DFT results

- AgAu7CuSn2 in Cm, monoclinic: r2SCAN+SOC (remark: doubtful: it includes the strain energy of another functional's geometry) formation energy from the elements -0.02 eV atom⁻¹
- hexagonal tungsten(VI) oxide in P6/mmm, hexagonal: r2SCAN+rVV10 formation energy from the elements -2.27 eV atom⁻¹; vs experiment: WO3 (monoclinic, P21/c): formation enthalpy = -842.7 kJ/mol (298 K)